Tb2Al intermetallic (space group #194) / PBEsol / density 7.49 g/cm³ / energy above competing phases 21 meV/atom / states at Fermi level 1.30 per eV per atom
Ba3C6F5 (space group #156) / r2SCAN, from the optical spectrum / plasma energy of the free electrons 3.14 eV
silver copper iodide Ag3CuI4 (space group #215) / r2SCAN / electronic permittivity by r2SCAN 5.03
ZrSn3O8 (space group Pmmm) / r2SCAN, harmonic / lowest optical phonon at Γ (negative if imaginary) by r2SCAN 77 cm⁻¹ / highest phonon at Γ without the LO shift by r2SCAN 777 cm⁻¹ / lowest phonon among the waves that double the cell (negative if imaginary) by r2SCAN 53 cm⁻¹ / most imaginary phonon (negative, or 0 if there is none) by r2SCAN 0 cm⁻¹ / top of the phonon spectrum by r2SCAN 784 cm⁻¹ / mean phonon frequency by r2SCAN 376 cm⁻¹